Calculated properties

According to HSE06 hybrid DFT, a neutral missing titanium atom (VTi) (site 2 of 2) in CrN4Ti3 (R-3m) (supercell of 32 atoms) has a density of electronic states g(E) within roughly 0.4 eV on either side of the Fermi level of 0.210 states/eV per atom, a spin polarization ratio near the Fermi energy of -21.04 %, a total spin magnetic moment of the cell of 9.666 μ_B and a maximum local spin moment of 2.443 μ_B.